Simulation summary

InGaZnO4 (amorphous, quench rate = 3 K/ps), In atom (bonded to 6 O at 2.07 to 2.42 Å), defect-free, melt-quenched sample 4 by DFT (r2SCAN) (remark: such values missed their lab check, which had only other elements; a learned potential made the glass) => quadrupole coupling C_Q of ¹¹⁵In -252 MHz, field-gradient asymmetry η 0.36
TiF4 adsorbed on Ru(0001), with a full layer of H in fcc hollows, coverage 0.99 per nm², intact by r²SCAN+rVV10 => shortest nonbonded distance from adsorbate Ti to surface H 2.98 Å, largest change in Ti-F bond length on adsorption 0.004 Å
Sn(NMe2)4 adsorbed on amorphous SiO2 with 4.1 Si-CH3 per nm², associative (non-dissociative) adsorption at 0.69 nm⁻² by HSE06-D3//r²SCAN+rVV10 (remark: not checked against measurements; one small patch, and a learned potential made the glass) => adsorption energy (negative if bound) -0.93 eV
CHCHCHCHC adsorbed on the Al/Ir-terminated IrAl(110) surface by rev-vdW-DF2 (remark: this method missed its lab check) => formation energy (against CH4(g) and H2(g)) 5.96 eV